Simulation summary

tetragonal AcZnPO in P4/nmm, #129, temperature: 300; Boltzmann equation in PBEsol; average phonon thermal conductivity at room temperature from Boltzmann transport with the PBEsol functional: 7.85 W/m·K
monoclinic GaAsO4 in P2_1/c, #14; r²SCAN+rVV10; mass density: 6.13 g/cm3; formation energy ΔEcp relative to the most competing phases: -63 meV atom⁻¹; atomization energy per atom: 4.62 eV per atom; vs experimental value: GaAsO4 (hexagonal, P3121): density 4.2 g/cm³ (calculated from X-ray cell)
MgTcB4 in Pmmm; DFT (r2SCAN) (remark: the magnetic order is undecided); magnetic moment: 0.08 μ_B/atom
Cs2PbGeI6 in R-3; hybrid DFT (HSE06); theoretical lowest direct bandgap: 1.49 eV
trigonal Li2CrCl6 in P-31m, #162; time-dependent LDA; main EELS peak energy (TDDFT): 23.2 eV
sulvanite-type Cu3TaS4; DFT (r2SCAN); conduction-band effective mass: 1.26 m₀
Mg2ZnF6 in P321; DFT (r2SCAN); shear modulus of elasticity: 48.4 GPa; Young's modulus of elasticity: 125 GPa
CsGe2SiP3 in Pmc21; r²SCAN+rVV10; V/N: 27.1 Å3/atom
monoclinic LiAuI4 in P2_1/c, #14; r²SCAN+rVV10; conduction-band density of states effective mass: 1.19 m₀; smallest principal value of the conduction-band effective mass tensor: 0.46 m₀; effective electron mass mn* in the direction of largest mass: 2.95 m₀; interband spacing to the next-higher band at the electron band edge: 0.78 eV; density of states effective mass of holes mdh: 3.52 m₀; hole effective mass in the lightest direction: 1.21 m₀
tetragonal HgI4 in P-4m2, #115; r²SCAN+rVV10; optical transmission window width above the lowest-energy plasmon: 0.02 eV; width of the photon-energy range with indefinite permittivity: 1.88 eV; CIE 1976 a,b chroma: 43; L* colour parameter: 63; a*: 31; b* (yellowness/blueness): 29
orthorhombic CsSrAs in Pnma, #62; HSE06+D3; theoretical band-gap energy: 2.24 eV
trigonal MnBr3 in P-31m, #162; r²SCAN+rVV10; maximum local magnetic moment: 3.91 μB; magnetization: 0.43 T; magnitude of the spin polarization at the Fermi level: 100 %; ferromagnetic stabilization energy relative to the lowest competing magnetic order: 4 meV per magnetic atom
monoclinic BAsO3 in Cc, #9; DFT (r2SCAN); V/N: 12.9 Å3/atom
tetragonal Au2Zn in I4/mmm, #139; DFT (r2SCAN); V/N: 16.2 Å3/atom
tetragonal RbZnP in P4/nmm, #129; r²SCAN+rVV10; heat of formation: -0.50 eV per atom
Ti3MoB2 in Amm2; DFT (r2SCAN) (remark: the magnetic order is undecided); magnetic moment: 0.10 μ_B/atom